A (103)-oriented surface of ThCr2Si2-type SrCo<sub>2</sub>Si<sub>2</sub> (no spin) was studied in r²SCAN+rVV10, where its surface energy equals 1.56 J/m². Within r²SCAN+rVV10, a (111)-oriented surface of LaOs<sub>2</sub>B<sub>2</sub> (Fddd, no. 70) is found to have a surface energy of 1.97 J/m². A (102)-oriented surface of Sc<sub>2</sub>Au (Pnma, no. 62) was studied in LDA, where its surface energy equals 1.60 J/m². The (110) surface of AgMg26O27 (I4/mmm) was studied in r²SCAN, where its surface energy equals 0.99 J/m².